Computed values

Formula	Symmetry	Case	Theory	Mean outward shift of the defect site's first shell of neighbours [Å]	Largest shift of a host atom [Å]
Zr3Ta2AlC2	P3m1	neutral Zr-site vacancy (site 3 of 3), 32-atom cell	r2SCAN meta-GGA	0.087	0.089